First-principles data

| Formula | Symmetry | Theory | Atomic volume [Å^3/atom] |
|---|---|---|---|
| Y$_{3}$LuCo$_{4}$ | Cm, monoclinic | PBEsol | 18.9 |